[r²SCAN+rVV10] KSb2Se4(10-1) in P-1, K-terminated, with Se beneath: tensile surface stress averaged over directions = 0.2 N/m
[r²SCAN+rVV10] C2H7N4NaO2(011) in Pnma, H-terminated, with H3N beneath: surface energy = 0.23 J/m²
[r²SCAN+rVV10] La4As3 in R-3m: calculated band gap = 0.00 eV [experiment: La4As3 (anti-Th3P4 type, I-43d): band gap 0 eV (a metal, no gap)]
[DFT-r2SCAN] YPt2Si(010) in Pnma, terminated by a half-occupied layer of Pt, with Pt beneath: work function = 4.52 eV